Simulation summary

formula	symmetry	case	theory	remark	result
Cu₃Sn	P6₃/mmc	Zn incorporated on the Sn sublattice (Zn_Sn), 1 out of 6	DFT (PBEsol)	doubtful	substitution energy E_sub 0.05 eV
ZrTe₂	P3̄m1	2D sheet, number of layers: 2	DFT-LDA	-	electron work function 5.17 eV
In₃P₂As (112̄0) surface	P3m1	10.5 Å slab	DFT-LDA	-	ionization potential (IP) 5.19 eV
KLuS₂ (112̄0) surface	R3̄m	8.0 Å slab	DFT (PBE)	-	surface energy 0.60 J/m2
AgCuIn₄	I422	Mg incorporated on the Ag sublattice (Mg_Ag), 1 out of 4	r2SCAN meta-GGA	-	N(E) within ~0.4 eV of E_F 0.376 states/eV per atom
Cd3HgZnTe5	Cm	(010) surface, 9.1 Å film	DFT (PBEsol)	-	calculated E_g (direct) 1.281 eV
corundum-type Ti₂O₃ (0001) surface	R3̄c	4.7 Å slab	DFT-LDA	-	N(E) within ~0.2 eV of E_F 0.644 states/eV per atom
ZrP₂ (010) surface	Pnma	7.0 Å slab	DFT (PBE)	-	N(E) within ~0.2 eV of E_F 0.297 states/eV per atom
Ca₄Se₃O	Pm3̄m	-	DFT (PBEsol)	-	heat of formation -2.04 eV per atom
ordered LiAg₂Sn₀.₅Ge₀.₅	R3̄m	neutral Li on the Ge site (Li_Ge), 32-atom supercell, elemental reference states	DFT (PBE)	doubtful: it includes the strain energy of another functional's geometry	formation enthalpy -0.42 eV
ordered Hf₀.₇₅Zr₀.₂₅Se₀.₂₅S₁.₇₅	-	2D sheet	rev-vdW-DF2	-	EA 5.50 eV
NbMoSe2Te2	P-6m2	Ta substituting for Nb, 1 in 4	r2SCAN+rVV10	-	substitution energy E_sub 0.11 eV